Simulation summary

At the HSE level, the (110) surface of La3InGe (Fmmm) (11.6 Å film) shows a computed bandgap energy of 0.0 eV.

According to HISS+SOC, a (010)-oriented ZrLu₂O₅ surface (Cmcm) (10.9 Å slab) has a computed bandgap energy of 5.0 eV.